1,2-ethanedithiol adsorbed on methylated amorphous SiO2 (a model of SiOCH), with 2.8 Si-CH3 and 1.4 OH per nm² (1.45 nm² cell) was studied in r²SCAN+rVV10 (remark: not checked against measurements; one patch of a glass that a learned potential made; the slab may have a lower form), where its adsorption energy for molecular (undissociated) adsorption, negative if favourable equals -0.80 eV.
Within r²SCAN+rVV10, trichloro(cyclopentadienyl)hafnium adsorbed on a full inhibitor layer of butanethiol (bound by BuSH → C4H9S* + ½ H2; 5.7 per nm²) on clean Ru(0001) surface (1.57 nm² cell) (remark: not checked against measurements) is found to have an adsorption energy for molecular (undissociated) adsorption, negative if favourable of -0.46 eV.
MoOCl4 adsorbed on amorphous MoO3 with 4.1 × 10¹⁴ OH/cm² (model of Mo native oxide) (1.46 nm² cell) was studied in r²SCAN+rVV10 (remark: not checked against measurements; one patch of a glass that a learned potential made), where its adsorption energy for molecular (undissociated) adsorption, negative if favourable equals -0.95 eV.
Within r²SCAN+rVV10, WCl5 adsorbed on a full inhibitor layer of bis(dimethylamino)dimethylsilane (bound by SiMe2(NMe2)2 + H* → SiC4H12N* + C2H7N; 1.8 per nm²) on amorphous Al2O3 with 7.2 OH per nm² (1.11 nm² cell) (remark: not checked against measurements; it binds more strongly between the inhibitors; one patch of a glass that a learned potential made; the slab has a lower form) is found to have an adsorption energy for molecular (undissociated) adsorption, negative if favourable of -0.96 eV.